compound; symmetry; case; theory; remark; result
Al2 In1 Sb3; P1; neutral antisite Al on the In sublattice (site 2 of 2), 24-atom cell, from the pure elements; DFT-PBE; -; defect formation enthalpy ΔH_f -0.10 eV
La1 Lu1 O6 Y2 (11-20); P3m1; 7.4 Å film; RPBE; doubtful: it includes the strain energy of another functional's geometry; γ_surf 1.05 J m⁻²